Computed values

With r2SCAN, we obtain for Ba2Zn3GaSn4 [P-4m2] a states at Fermi level with spin-orbit coupling of 0.26 per eV per atom.

With r2SCAN, we obtain for Au6Ga2Sn [No. 12] a states at Fermi level with spin-orbit coupling of 0.32 per eV per atom.

With r2SCAN, we obtain for La4NiPt2 [No. 12] a states at Fermi level with spin-orbit coupling of 0.70 per eV per atom and a cohesive energy with spin-orbit coupling of 5.09 eV/atom.

With r2SCAN, we obtain for Mn3Pd12Au [P4/mmm] a states at Fermi level with spin-orbit coupling of 0.88 per eV per atom.

With r2SCAN, we obtain for CaPtAl3 [Pnma] a states at Fermi level with spin-orbit coupling of 0.28 per eV per atom and a cohesive energy with spin-orbit coupling of 4.36 eV/atom.

Calculations on Ba3Ge2Sb2 [No. 71] with r2SCAN+rVV10 yield a states at Fermi level with spin-orbit coupling of 0.44 per eV per atom.

With r2SCAN, we obtain for AgAl3Pt4Y2 [No. 115] a states at Fermi level with spin-orbit coupling of 0.46 per eV per atom.

With r2SCAN, we obtain for AlPt5Y [No. 123] a states at Fermi level with spin-orbit coupling of 0.56 per eV per atom and a cohesive energy with spin-orbit coupling of 5.65 eV/atom.

Calculations on AgAu2Ga2MgY3 [No. 38] with r2SCAN yield a states at Fermi level with spin-orbit coupling of 0.52 per eV per atom.

Calculations on Al4AuCa2Zn3 [No. 115] with r2SCAN yield a states at Fermi level with spin-orbit coupling of 0.35 per eV per atom.

With r2SCAN, we obtain for Ag2BiSnSe4 [R3m] a states at Fermi level with spin-orbit coupling of 0.45 per eV per atom.

Calculations on Cu2Hf4In5 [No. 10] with r2SCAN yield a states at Fermi level with spin-orbit coupling of 0.55 per eV per atom.

With r2SCAN, we obtain for CaGaInSn [No. 47] a states at Fermi level with spin-orbit coupling of 0.40 per eV per atom.

With r2SCAN+rVV10, we obtain for NiPtS4 [No. 12] a states at Fermi level with spin-orbit coupling of 0.24 per eV per atom and a cohesive energy with spin-orbit coupling of 4.15 eV/atom.

Calculations on Fe7Ge6Ta4 [No. 229] with r2SCAN yield a states at Fermi level with spin-orbit coupling of 0.43 per eV per atom.

With r2SCAN, we obtain for MoRh6Ta [No. 123] a states at Fermi level with spin-orbit coupling of 0.58 per eV per atom.

With r2SCAN, we obtain for NiPtScZn [No. 216] a states at Fermi level with spin-orbit coupling of 0.57 per eV per atom and a cohesive energy with spin-orbit coupling of 4.50 eV/atom.

With r2SCAN, we obtain for IrRh [No. 141] a states at Fermi level with spin-orbit coupling of 0.99 per eV per atom and a cohesive energy with spin-orbit coupling of 5.86 eV/atom.

With r2SCAN, we obtain for Au2SrY2 [No. 127] a states at Fermi level with spin-orbit coupling of 0.88 per eV per atom.

With r2SCAN+rVV10, we obtain for Ba3Pt2Bi7 [P2/m] a states at Fermi level with spin-orbit coupling of 0.44 per eV per atom.

Calculations on FeNbPtRh [No. 47] with r2SCAN yield a states at Fermi level with spin-orbit coupling of 0.34 per eV per atom and a cohesive energy with spin-orbit coupling of 5.82 eV/atom.

With r2SCAN, we obtain for MgIrPdIn [F-43m] a states at Fermi level with spin-orbit coupling of 0.40 per eV per atom.

With r2SCAN, we obtain for Ge7Ir5 [No. 107] a states at Fermi level with spin-orbit coupling of 0.44 per eV per atom.

Calculations on CLa2SnY [No. 123] with r2SCAN yield a states at Fermi level with spin-orbit coupling of 0.49 per eV per atom.

With r2SCAN, we obtain for Be15Cu8Ta6 [No. 225] a states at Fermi level with spin-orbit coupling of 0.18 per eV per atom and a cohesive energy with spin-orbit coupling of 4.83 eV/atom.

With r2SCAN, we obtain for Y4AuSe2S [P2/m] a states at Fermi level with spin-orbit coupling of 0.50 per eV per atom.

Calculations on Pt11Zr9 [No. 87] with r2SCAN yield a states at Fermi level with spin-orbit coupling of 0.57 per eV per atom and a cohesive energy with spin-orbit coupling of 6.42 eV/atom.

Calculations on Y2PtGa8 [P4/mmm] with r2SCAN yield a states at Fermi level with spin-orbit coupling of 0.34 per eV per atom.

With r2SCAN, we obtain for InPt2Y5 [No. 140] a states at Fermi level with spin-orbit coupling of 0.96 per eV per atom.

Calculations on MnPd2Pt8 [No. 12] with r2SCAN yield a states at Fermi level with spin-orbit coupling of 1.13 per eV per atom.

Calculations on AgMnTe3 [No. 148] with r2SCAN+rVV10 yield a states at Fermi level with spin-orbit coupling of 0.49 per eV per atom.

Calculations on AgSn3Sr2 [No. 8] with r2SCAN yield a states at Fermi level with spin-orbit coupling of 0.47 per eV per atom.